DFT results

Compound, Space group, Method, Formation energy per atom [eV atom⁻¹], expt.
GaCuGe2P4, "Pc, No. 7", r2SCAN+rVV10, -0.23, -
CuYOBr2, "Cmme, No. 67", r²SCAN, -2.06, -
copper nickel telluride Cu3NiTe4, "I-42m, No. 121", r2SCAN+rVV10, -0.04, -
sodium tantalum nitride NaTaN2, "I-42d, No. 122", r²SCAN, -1.08, -
Zr2NbSi2, Cmmm, r²SCAN, -0.85, -
osmium aluminum silicide Os3AlSi2, "P-3m1, No. 164", r²SCAN, -0.43, -
α-GeSe, "Pnma, No. 62", r2SCAN+D4, -0.22, formation enthalpy -50.3 kJ/mol (298.15 K)
WNb3SnLu3O16, "P2, No. 3", r²SCAN, -3.03, -
Bi3Sr4Ba4SbTe2, "C2, No. 5", r2SCAN+rVV10, -1.46, -
Li2Te2O5, "P2_1, No. 4", r²SCAN, -1.47, -
gold indium gallium phosphide AuIn7Ga24P32, "P-42m, No. 111", r2SCANh, -0.45, -
scandium aluminum silicide Sc2AlSi2, "P4/mbm, No. 127", PBEsol, -0.78, -